First-principles data

With HISS, we obtain for the (100) face of Mn3Si (Pmmn) (film thickness 4.1 Å) a density of states within about 0.2 eV of the Fermi energy of 0.398 states/eV per atom, a spin polarisation near the Fermi level of -29.92 % and a max. atomic spin moment ms of 3.857 μB.
Calculations on a neutral Pd vacancy in SrPd2In (R-3m) (32-atom cell, from the pure elements) with r²SCAN+D3(BJ) (remark: doubtful) yield a ΔEf of 1.1 eV.
With DFT-r2SCAN, we obtain for the (0001) surface of Ta3W (R-3m) (3.8 Å film) a WF of 3.8 eV.
Calculations on titanium incorporated on the molybdenum sublattice (site 1 of 2) in γ'-MoC (1 out of 16) with DFT-PBEsol yield a density of states within about 0.4 eV of the Fermi energy of 0.495 states/eV per atom.
With DFT-PBEsol, we obtain for Pb7Se6Te (R-3m) a calculated width of the largest electronic gap close to EF of 0.241 eV and a calculated E_gap (HOMO-LUMO) of 0.241 eV.
With DFT-PBEsol, we obtain for the (100) surface of MnAg3Se4 (I-42m) (11.7 Å film) a net magnetization of 0.3 Bohr magnetons per atom.
With MACE-MPA-0 (machine-learned potential), we obtain for Sc2Mn3Ge (P63/mmc) a bulk modulus B of 124 GPa.
Calculations on the (100) surface of Ir2Rh (I4/mmm) (4.0 Å film) with DFT-r2SCAN yield an average nearest-neighbor distance of 2.541 angstrom, a z_max − z_min of the slab's atomic positions of 2.503 angstrom and a shortest interatomic distance d_min of 2.472 angstrom.
Calculations on the neutral zirconium vacancy in Sc2Zr2Ag (I4/mmm) (25-atom host supercell, chemical potentials taken from the elemental phases) with SevenNet-0 (machine-learned potential) yield a ΔEf of 1.4 eV.
With vdW-DF3-opt1, we obtain for HfTaPt2Si2 (Pmn21) a volume of 15 Å³ per atom.
With DFT-PBEsol, we obtain for tantalum incorporated on the hafnium sublattice (site 2 of 2) in Hf2ZrTi3N6 (P3m1) (1 out of 8) (remark: doubtful: the average over energy may be far from the value at the Fermi level itself, and can even change the other way) a density of states within about 0.4 eV of the Fermi energy of 0.321 states/eV per atom.
Calculations on the neutral tellurium vacancy (site 2 of 5) in Hg6SeTe5 (Pm) (24-atom host supercell, chemical potentials taken from the elemental phases) with DFT-PBEsol yield a ΔEf of 1.5 eV.